r2SCAN predicts that Cu2SiSe3 [Cc] has a hole mass (harmonic mean over directions) of 0.291 m_e.

PET-MAD-S 1.6 (machine-learned potential) gives ZnCaSr₄ [P4/mmm] (biaxial ε_∥ = -2.4%, (001) plane) a volume of 43.0 Å³/atom.